| Formula | Case | Theory | Remark | Isotropic ¹⁷⁷Hf hyperfine coupling a [MHz] | Axial ¹⁷⁷Hf hyperfine coupling b (A∥ = a + 2b) [MHz] |
|---|---|---|---|---|---|
| monoclinic hafnium oxide | Tc at the Hf position, charge 0, spin 3/2, about C1 symmetry, nucleus: Hf with 7 O at 2.04 to 2.22 Å, 3.17 Å from the atom with the most spin | r²SCAN on HSE06 geometries | hardly checked against measurements for such a metal; the isotropic part lacks core polarization | 10.1 | 0.45 |